Calculated properties

- rutile hafnium(IV) oxide (space group No. 136): LDA energy of formation -4.07 eV per atom [measured: HfO2 (phase not stated): formation enthalpy = -271 kcal/mol (298 K)]
- ordered In0.5Ga0.25Al0.25As (space group No. 25): MACE-MPA-0 (machine-learned potential) volume 26.6 Å³ per atom
- NiSnNb2O8 (space group No. 12), biaxially strained by -0.5% in the (001) plane: PBE calculated band gap 1.42 eV
- BaMnPbBi (space group No. 44), uniaxial strain ε = +3.6% along [001]: PBEsol calculated band gap 0.00 eV
- ordered W0.5Mo0.5Te2, 2D slab: PBE calculated smallest direct gap 1.064 eV
- TiMo (space group No. 166): r²SCAN density 7.376 g/cm³, mean distance to the nearest neighbour 2.683 Å, lattice constant a 3.033 Å, lattice constant c 12.20 Å, shortest distance from Mo to another atom 2.683 Å
- ZrTi3Si8 (space group Amm2): r²SCAN density of states within about 0.4 eV of the Fermi level 0.264 states/eV per atom
- PbHgSeTe (space group No. 160): vdW-DF volume 33.0 Å³ per atom